Crystal; Symmetry; Theory; Remark; Result
TbTmGeI2; P3m1; HSE06; 4f levels left out; calculated least direct gap 0.93 eV
H10N6P2S; #14; HSE06; -; "calculated least direct gap 5.65 eV; calculated band gap with spin-orbit coupling 5.65 eV"
GeTa2Te4; #14; HSE06; -; "calculated least direct gap 0.44 eV; calculated band gap with spin-orbit coupling 0.06 eV; calculated least direct gap with spin-orbit coupling 0.39 eV"
CaNiP2O7; P21/c; HSE06; -; calculated least direct gap 5.66 eV